Rh growth on the Rh(111) surface by thermal ALD with Rh(EtCp)(cod)/HCOOH cycles (doses: 10 Pa for 2 s then 100 Pa for 10 s, with 5 s purges, cod: 1,5-cyclooctadiene) was studied in a mean-field microkinetic model on optB88-vdW//rev-vdW-DF2 (worse than guessing on published processes) (remark: this model missed its lab check; the model has no sink for the precursor's carbon, so any that stays limits growth; no growth of Rh, with solid C favoured; that may be false, as this functional puts deposition too far uphill), where its net Rh growth per cycle (400 °C) equals 0.0064 atoms/nm².